According to r2SCAN+rVV10, Se2F (space group P1) (remark: without LO-TO splitting) has a highest zone-center phonon frequency of 456 cm-1. At the r2SCAN+rVV10 level, MgBeTe2 (space group Pmn21, #31) (600 K) shows a frequency below which heat is carried (50%) of 45 cm-1 and a frequency below which heat is carried (90%) of 100 cm-1.